[PET-OMat-S (machine-learned potential)] tetragonal Rb2PdH2 (I4/mmm) (remark: without LO-TO splitting): maximum zone-center phonon frequency (no LO-TO splitting) = 1601 1/cm
[PET-OMAD-S (machine-learned potential)] orthorhombic Y2Cu2Ga (Immm) (remark: without LO-TO splitting): maximum zone-center phonon frequency (no LO-TO splitting) = 199 1/cm
[MACE-MPA-0 (machine-learned potential)] rhombohedral ZrTi2VN4 (R-3m) (remark: without LO-TO splitting): maximum zone-center phonon frequency (no LO-TO splitting) = 535 1/cm
[DFT-PBEsol] cubic Ba2P (Fd-3m) (remark: without LO-TO splitting): maximum zone-center phonon frequency (no LO-TO splitting) = 221 1/cm
[PET-MAD-S 1.6 (machine-learned potential)] MgSnP (R-3m) (remark: without LO-TO splitting): maximum zone-center phonon frequency (no LO-TO splitting) = 361 1/cm
[PET-MAD-S 1.6 (machine-learned potential)] rhombohedral Sr4In2Ga (R-3m) (remark: without LO-TO splitting): maximum zone-center phonon frequency (no LO-TO splitting) = 119 1/cm
[DFT-PBEsol] cubic SrLaAuGe (F-43m) (remark: without LO-TO splitting): maximum zone-center phonon frequency (no LO-TO splitting) = 136 1/cm
[SevenNet-l3i5 (machine-learned potential)] tetragonal Mg2LaPt2 (I4/mmm) (remark: without LO-TO splitting): maximum zone-center phonon frequency (no LO-TO splitting) = 336 1/cm